Computed values

With MACE-MPA-0 (machine-learned potential), we obtain for CdZn2S3 [Cmc2_1] a bulk modulus of 64 GPa. With r2SCAN+rVV10, we obtain for a two-dimensional structure of SrPb2O2Cl2 [C2/m] (1-layer-thick film) a formation energy from the elements of -1.88 eV/atom.